First-principles data

compound, system, functional, remark, interatomic distance across the newly formed Ru–O bond in the relaxed product [Å]
clean a-HfO₂ surface, "reaction Ru(tmm)(CO)3 → Ru(tmm)(CO)2* + CO (Ru(tmm)(CO)3 = tricarbonyl(trimethylenemethane)ruthenium), 1.19 nm² supercell", r²SCAN+rVV10, one patch of a glass that a learned potential made, 2.13